Calculated properties

r2SCAN+rVV10 on rescaled rev-vdW-DF2 geometries gives C substituting for one Rh atom at a depth of 4.0 Å in Rh(110) (structural relaxation displaces carbon from the site) (remark: the same calculation in rev-vdW-DF2 missed its lab check on pure metals) a substitution energy E_subst with CH₄ gas minus 2 H₂ as the C source and solid Rh as the Rh sink of 3.57 eV and a ΔE_seg (this site minus the equivalent site at 5.2 Å depth) of 0.05 eV.

BEEF-vdW on rescaled rev-vdW-DF2 geometries predicts that H substituting for one Al atom in the outermost atomic layer of Al-terminated θ-CuAl₂(001) (H sits at the side of the vacancy, whose formation is included) (remark: the same calculation in rev-vdW-DF2 missed its lab check on pure metals; metastable, as the impurity lies lower away from the site) has a substitution energy (H taken from gaseous ½ H2, Al returned to solid Al) of 0.38 eV and a ΔE_seg (this site minus the equivalent site at 4.7 Å depth) of -1.09 eV.

r2SCAN+rVV10 on rescaled rev-vdW-DF2 geometries gives substitutional N at the Si site 5.1 Å below the Si/Ti-terminated Ti₅Si₃(0001) surface (remark: the same calculation in rev-vdW-DF2 missed its lab check on pure metals; the slab may have a lower magnetic state) a ΔE_sub (N from NH₃(g) − 3/2 H₂(g), Si to Si(s)) of 1.97 eV.

rev-vdW-DF2 gives substitutional Br at the Ir site 0.6 Å below the Si-terminated IrSi(011) surface (Br relaxes to an off-site position, axes chosen so that b < a < c) (remark: this method missed its lab check on pure metals; metastable, as the impurity lies lower away from the site) a substitution energy of Br for Ir (Br referenced to gas-phase HBr minus ½ H₂, Ir to solid Ir) of -0.07 eV.

r2SCAN+rVV10 on rescaled rev-vdW-DF2 geometries gives substitutional Ge at the Ru site 0.2 Å below the Ru/Si-terminated (110) surface of CsCl-type RuSi (remark: the same calculation in rev-vdW-DF2 missed its lab check on pure metals) a formation energy of substitutional Ge on the Ru site (referenced to the elemental solids) of 2.01 eV and a ΔE_seg (this site minus the equivalent site at 4.2 Å depth) of -2.60 eV.

RPBE on rescaled rev-vdW-DF2 geometries predicts that Hf in place of one Si atom 1.9 Å below the Si-terminated NbSi2(10-12) surface (remark: the same calculation in rev-vdW-DF2 missed its lab check on pure metals) has a formation energy of substitutional Hf on the Si site (referenced to the elemental solids) of 1.62 eV and a ΔE_seg (this site minus the equivalent site at 4.1 Å depth) of 0.10 eV.

RPBE on rescaled rev-vdW-DF2 geometries gives the CoSi₂(110) slab with one Ru atom substituted at the Si site 1.9 Å below its Co/Si-terminated surface (remark: the same calculation in rev-vdW-DF2 missed its lab check on pure metals) a formation energy of substitutional Ru on the Si site (referenced to the elemental solids) of 0.87 eV and a ΔE_seg (this site minus the equivalent site at 3.8 Å depth) of 0.12 eV.

RPBE on rescaled rev-vdW-DF2 geometries gives the CoAl(110) slab with one Ge atom substituted at the Co site 4.1 Å below its Al/Co-terminated surface (remark: the same calculation in rev-vdW-DF2 missed its lab check on pure metals) a reaction energy for substituting Ge for Co, consuming solid Ge and forming ferromagnetic solid Co of 2.61 eV.

PBEsol on r2SCAN geometries gives gallium in place of an tungsten atom in amorphous WN (mean of the per-site values) (remark: not checked against measurements; a learned potential made the glass) a substitution energy relative to bulk Ga and bulk W of 1.24 eV.

r2SCAN+rVV10 on rescaled rev-vdW-DF2 geometries gives Hf in place of one Al atom in the top plane of the Al-terminated γ-TiAl(110) surface (indices of the four-atom cell) (remark: the same calculation in rev-vdW-DF2 missed its lab check on pure metals; the slab may have a lower magnetic state) a formation energy of substitutional Hf on the Al site (referenced to the elemental solids) of 1.23 eV and a ΔE_seg (this site minus the equivalent site at 5.5 Å depth) of -0.37 eV.

BEEF-vdW on rescaled rev-vdW-DF2 geometries predicts that substitutional Ti at the Co site 3.0 Å below the Co/Si-terminated CoSi(100) surface (remark: the same calculation in rev-vdW-DF2 missed its lab check on pure metals; the clean slab may be magnetic) has a reaction energy for substituting Ti for Co, consuming solid Ti and forming ferromagnetic solid Co of 0.93 eV.

rev-vdW-DF2 gives Br in place of one Ni atom in the top plane of the ferromagnetic Ni(111) surface (structural relaxation displaces bromine from the site) (remark: this method missed its lab check on pure metals) a substitutional defect formation energy E_f (Br source: gaseous HBr − ½ H₂, Ni sink: ferromagnetic solid Ni) of -0.73 eV and a ΔE_seg (this site minus the equivalent site at 4.0 Å depth) of -3.39 eV.

r2SCAN+rVV10 on rescaled rev-vdW-DF2 geometries predicts that O in place of one Ni atom 0.5 Å below the Ni/Si-terminated NiSi(111) surface (axes b < a < c, O relaxes off the site) (remark: the same calculation in rev-vdW-DF2 missed its lab check on pure metals) has a substitution energy with O referenced to gas-phase H₂O minus H₂ and Ni to ferromagnetic bulk Ni of 0.07 eV.

BEEF-vdW on rescaled rev-vdW-DF2 geometries gives Ge in place of one Mo atom 2.5 Å below the Mo(111) surface (remark: the same calculation in rev-vdW-DF2 missed its lab check on pure metals) a formation energy of substitutional Ge on the Mo site (referenced to the elemental solids) of 0.57 eV and a ΔE_seg (this site minus the equivalent site at 5.2 Å depth) of 0.13 eV.

RPBE on rescaled rev-vdW-DF2 geometries gives Al_Si in RhSi(011) (MnP type, Si termination, depth 2.6 Å) (crystal axes b, a, c in order of increasing length) (remark: the same calculation in rev-vdW-DF2 missed its lab check on pure metals) a formation energy of substitutional Al on the Si site (referenced to the elemental solids) of 0.10 eV and a ΔE_seg (this site minus the equivalent site at 4.2 Å depth) of -0.14 eV.

RPBE on rescaled rev-vdW-DF2 geometries gives substitutional Sb at the Ta site 1.2 Å below the Si-terminated TaSi₂(101̄2) surface (structural relaxation displaces antimony from the site) (remark: the same calculation in rev-vdW-DF2 missed its lab check on pure metals) a ΔE_sub (Sb from SbH₃(g) − 3/2 H₂(g), Ta to Ta(s)) of 0.80 eV.